r²SCAN gives BaAg6Au6 [Immm] a Drude plasma frequency of 5.12 eV, a Fermi velocity vF (rms) of 8.79 ×10⁵ m/s, a product of electrical resistivity ρ and carrier mean free path λ of 17.3 ×10⁻¹⁶ Ω m², a lowest Drude plasma frequency of 4.86 eV, a max. plasma freq. of 5.50 eV and a best-axis ρλ of 15.4 ×10⁻¹⁶ Ω m².